DFT results

r2SCAN with spin–orbit coupling + Boltzmann transport with a constant mean free path run on strontium palladium germanide (SrPd₂Ge₂) in I4/mmm, r2SCAN structure (remark: the same calculation in r2SCAN missed its lab check) finished: ordinary weak-field Hall coefficient at 295 K (negative if electron-like) (field along a) = 0.183 ×10⁻¹⁰ m³/C, ordinary weak-field Hall coefficient at 295 K (negative if electron-like) (field along c) = 0.704 ×10⁻¹⁰ m³/C, ordinary weak-field Hall coefficient at 295 K (negative if electron-like) (averaged over directions) = 0.357 ×10⁻¹⁰ m³/C
r2SCAN with spin–orbit coupling + Boltzmann transport with a constant relaxation time run on Sr7Au3 in P63mc, r2SCAN structure (remark: the same calculation in r2SCAN missed its lab check on Hall coefficients for a constant mean free path) finished: ordinary weak-field Hall coefficient at 295 K (negative if electron-like) (field along a) = -3.79 ×10⁻¹⁰ m³/C, ordinary weak-field Hall coefficient at 295 K (negative if electron-like) (field along c) = 26.0 ×10⁻¹⁰ m³/C, ordinary weak-field Hall coefficient at 295 K (negative if electron-like) (averaged over directions) = 6.15 ×10⁻¹⁰ m³/C